Calculated properties

[DFT (PBEsol)] rhombohedral InRbO2 [R-3m]: mean electron effective mass = 0.27 electron masses
[DFT (r2SCAN)] Mg3Zn2STe4 [Cm]: mean electron effective mass = 0.18 electron masses
[hybrid DFT (HSE06)] monoclinic SnCdCu2Se3Te [Cm]: mean electron effective mass = 0.08 electron masses
[DFT (PBEsol)] Cd2Sn2S3Se [Cm] (remark: doubtful): mean electron effective mass = 0.62 electron masses
[vdW-DF3-opt1] rhombohedral InCs3Cl6 [R-3]: mean electron effective mass = 0.63 electron masses
[WC] rhombohedral LaRbSe2 [R-3m]: mean electron effective mass = 0.62 electron masses
[DFT (PBEsol)] orthorhombic PdKRbBr4 [Pmmm]: mean electron effective mass = 0.79 electron masses
[AM05] MgHgZn2Te2Se2 [C2]: mean electron effective mass = 0.09 electron masses
[SCAN+rVV10] tetragonal SrCsP [P4/nmm]: mean electron effective mass = 0.51 electron masses
[DFT (PBEsol)] cubic PbNiScLi [F-43m] (remark: doubtful): mean electron effective mass = 1.15 electron masses
[DFT-LDA] trigonal MgCa2S3 [P-3m1]: mean electron effective mass = 0.40 electron masses
[DFT (PBEsol)] KNaMg2As2 [P4mm]: mean electron effective mass = 0.12 electron masses
[hybrid DFT (HSE06)] cubic RhVGe [F-43m]: mean electron effective mass = 0.42 electron masses
[DFT (PBEsol)] rhombohedral Nb2Mg3O8 [R-3m] (remark: doubtful): mean electron effective mass = 2.24 electron masses
[DFT (r2SCAN)] trigonal ScLi2O2F [P-3m1]: mean electron effective mass = 1.32 electron masses
[hybrid DFT (HSE06)] monoclinic Pb3Sn2Se6 [C2]: mean electron effective mass = 0.41 electron masses